DFT results

r2SCAN+rVV10 predicts that GeBrCl4 (space group No. 147) has a magnetization M of 0.00 μB per atom.
r²SCAN gives Mg2Tl (space group No. 189) a magnetization M of 0.00 μB per atom.
HSE06+D3 predicts that HgICl (space group I212121) has a magnetization M of 0.00 μB per atom.
r²SCAN gives Sr2AgCd (space group No. 225) a magnetization M of 0.00 μB per atom.
r²SCAN gives Tl2Sb (space group No. 140) a magnetization M of 0.00 μB per atom.
r²SCAN gives LiLaSb2 (space group P4/nmm) a magnetization M of 0.00 μB per atom.
HSE06+D3 predicts that AgGaTe2 (space group I-42d) has a magnetization M of 0.00 μB per atom.
r²SCAN predicts that Mg3AgAl3Si2 (space group No. 189) has a magnetization M of 0.00 μB per atom.